Simulation summary

## TaPt5 (Cmmm)
HSE12 results
calculated Eg: 0.0 eV

## (001) monoclinic Zr3Au2Zn4 surface (C2/m, monoclinic), slab thickness = 7.0 Å
HISS results
calculated Eg: 0.0 eV

## (101) tetragonal VCr2Mn3 surface (P4/mmm, tetragonal), slab thickness = 8.0 Å
HSE06 results
calculated Eg: 0.0 eV

## Ca2PdAu, slab cut parallel to the (110) plane, thickness ≈ 10 Å, Ba substituted for the outermost Ca
HSE06 results
calculated Eg: 0.0 eV

## monoclinic CdZn2O3 (Cc, monoclinic)
HSE06 results
calculated Eg: 1.7 eV

## (11-20) trigonal Zn4SSe3 surface (P3m1, trigonal), slab thickness = 9.8 Å
HSE06 results
calculated Eg: 3.1 eV

## monoclinic Pb2CdO2I2 (C2/m, monoclinic)
HISS results
calculated Eg: 3.4 eV

## (110) orthorhombic CsHO surface (Pnma, orthorhombic), slab thickness = 9.2 Å
HSE06 results
calculated Eg: 4.1 eV

## (100) orthorhombic Ti3Zn2Ga surface (Cmmm, orthorhombic), slab thickness = 5.9 Å
HSE06 results
calculated Eg: 0.0 eV

## (010) monoclinic Y3CoTe surface (P21/m, monoclinic), slab thickness = 9.7 Å
LDA results
calculated Eg: 0.0 eV

## HfZr3Sb2P2 (P3m1), (11-20) surface, 3.8 Å film
AM05 results
calculated Eg: 0.0 eV

## (110) tetragonal NaAgC2 surface (P4/mmm, tetragonal), slab thickness = 7.9 Å
PBEsol+D3(BJ) results
calculated Eg: 1.9 eV

## Ba2Mg2BiSbH2 (P21/m)
WC results
calculated Eg: 0.6 eV

## cubic BaPbHf2O6 (Fm-3m, cubic)
SCAN results
calculated Eg: 3.3 eV

## InP (indium monophosphide), (110) face, slab thickness = 18.7 Å
HSE06 results
calculated Eg: 1.7 eV
lab value: bulk InP (cubic (-43m), F-43m): band gap 1.35 eV

## triclinic Cu2HgSiS2Se2 (P1, triclinic)
PBEsol+D3(BJ) results
remark: doubtful: the gap is so narrow that the bands may be crossed or inverted
calculated Eg: 0.1 eV